Computed values

Crystal  Space group  Case  Method  Result
Mo3Te4  R-3  +0.8% biaxial strain in the (11-20) plane  DFT-HSE06  strain-induced change in total energy -0.128 meV/atom; average in-plane stress (σ$_{xx}$ + σ$_{yy}$)/2 (tensile > 0) 0.118 GPa
Ag$_5$PO$_4$F$_2$  #38  ε = +3% along [100], all other strain components zero  DFT-r2SCAN  strain-induced change in total energy 4.214 meV/atom; σ (uniaxial, tension positive) 3.553 GPa
Y$_4$N$_2$STe$_2$  #12  uniaxial strain ∥ [001]: -1.6%  DFT-PBEsol  strain-induced change in total energy 0.560 meV/atom; σ (uniaxial, tension positive) -0.327 GPa
vanadium molybdenum telluride (V$_2$MoTe$_6$)  #12  ε = +1.5% along [100], all other strain components zero  rVV10  strain-induced change in total energy 0.806 meV/atom; σ (uniaxial, tension positive) 0.644 GPa
ordered Si$_{0.5}$Ge$_{0.375}$Sn$_{0.125}$  #25  +3% (010) biaxial strain  GFN1-xTB (tight binding)  strain-induced change in total energy 17.76 meV/atom; average in-plane stress (σ$_{xx}$ + σ$_{yy}$)/2 (tensile > 0) 3.826 GPa
ordered PdSi$_{2.5}$Ge$_{0.5}$P$_2$  #1  uniaxial strain ∥ [010]: -1.5%  DFT-PBEsol  strain-induced change in total energy 2.026 meV/atom; σ (uniaxial, tension positive) -2.529 GPa
CaAuGa6  P4/mmm  +3% biaxial strain in the (001) plane  DFT-r2SCAN  strain-induced change in total energy 5.619 meV/atom; average in-plane stress (σ$_{xx}$ + σ$_{yy}$)/2 (tensile > 0) 1.697 GPa
purple plague (AuAl$_2$)  #225  uniaxial strain ∥ [110]: -2%  MACE-MPA-0 (machine-learned potential)  strain-induced change in total energy 2.959 meV/atom; σ (uniaxial, tension positive) -2.475 GPa
GaB3N2P2  -  sheet, -1% uniaxial strain in its plane, at right angles to a shortest lattice vector  DFT-r2SCAN  strain-induced change in total energy 1.392 meV/atom; uniaxial membrane stress (negative in compression) -2.110 N/m
CrPt12Zn3  P4/mmm  -1.5% biaxial strain in the (001) plane, other dimensions held  PET-OMat-S (machine-learned potential)  strain-induced change in total energy 8.626 meV/atom; average in-plane stress (σ$_{xx}$ + σ$_{yy}$)/2 (tensile > 0) -6.880 GPa
In$_6$P$_4$AsSb  #156  -3% (0001) biaxial strain  PET-MAD-S 1.6 (machine-learned potential)  strain-induced change in total energy 19.43 meV/atom; average in-plane stress (σ$_{xx}$ + σ$_{yy}$)/2 (tensile > 0) -3.913 GPa
magnesium cadmium tin oxide (Mg$_2$CdSn$_3$O$_6$)  #8  [100]–[010] shear strain: +2.25%  vdW-DF2  strain-induced change in total energy 0.224 meV/atom; shear stress 0.162 GPa
Bi$_2$CN$_2$O$_2$  #164  +2.4% biaxial (10$\bar{1}$0) strain at constant perpendicular cell length  DFT-r2SCAN  strain-induced change in total energy 12.18 meV/atom; average in-plane stress (σ$_{xx}$ + σ$_{yy}$)/2 (tensile > 0) 5.311 GPa
ordered BaGeAs$_{0.5}$P$_{1.5}$  #5  uniaxial strain ∥ [001]: +0.8%  DFT-r2SCAN  strain-induced change in total energy 0.390 meV/atom; σ (uniaxial, tension positive) 0.613 GPa
ordered HgSe$_{0.75}$Te$_{0.25}$  #160  +2% (0001) biaxial strain  CHGNet 0.3.0 (machine-learned potential)  strain-induced change in total energy 0.970 meV/atom; average in-plane stress (σ$_{xx}$ + σ$_{yy}$)/2 (tensile > 0) 0.345 GPa
8H-zinc sulphide  -  +1.2% (11$\bar{2}$0) biaxial strain  MACE-MPA-0 (machine-learned potential)  strain-induced change in total energy 2.244 meV/atom; average in-plane stress (σ$_{xx}$ + σ$_{yy}$)/2 (tensile > 0) 1.484 GPa
D019 Ti$_3$Sn  #194  +1% (0001) biaxial strain  DFT-r2SCAN  strain-induced change in total energy 2.366 meV/atom; average in-plane stress (σ$_{xx}$ + σ$_{yy}$)/2 (tensile > 0) 2.411 GPa
strontium uranium copper sulfide (Sr$_2$UCu$_2$S$_5$)  #12  [001]–[010] shear strain: +4.5%  SevenNet-0 (machine-learned potential)  strain-induced change in total energy 2.345 meV/atom; shear stress 0.767 GPa
intermetallic PdCu$_2$Al$_3$  #123  +0.8% (001) biaxial strain  MACE-MPA-0 (machine-learned potential)  strain-induced change in total energy 0.583 meV/atom; average in-plane stress (σ$_{xx}$ + σ$_{yy}$)/2 (tensile > 0) 0.875 GPa
Ti2Sn3S5Se5  Cm  +4.5% biaxial strain in the (001) plane, other dimensions held  rev-vdW-DF2  strain-induced change in total energy 35.97 meV/atom; average in-plane stress (σ$_{xx}$ + σ$_{yy}$)/2 (tensile > 0) 5.092 GPa
barium bismuth oxide (Ba$_3$BiO)  #221  +1% (111) biaxial strain  PET-OMat-S (machine-learned potential)  strain-induced change in total energy 1.315 meV/atom; average in-plane stress (σ$_{xx}$ + σ$_{yy}$)/2 (tensile > 0) 0.625 GPa
barium tin telluride (BaSn$_2$Te$_3$)  #164  uniaxial strain ∥ [0001]: +1.2%  PET-OMat-S (machine-learned potential)  strain-induced change in total energy 0.569 meV/atom; σ (uniaxial, tension positive) 0.405 GPa
spinel ZnGa2O4  Fd-3m  +0.8% uniaxial strain along [001]  DFT-PBEsol  strain-induced change in total energy 0.185 meV/atom; σ (uniaxial, tension positive) 1.144 GPa
pyrochlore lanthanum zirconate  -  +2% biaxial (001) strain at constant perpendicular cell length  CHGNet 0.3.0 (machine-learned potential)  strain-induced change in total energy 11.22 meV/atom; average in-plane stress (σ$_{xx}$ + σ$_{yy}$)/2 (tensile > 0) 6.119 GPa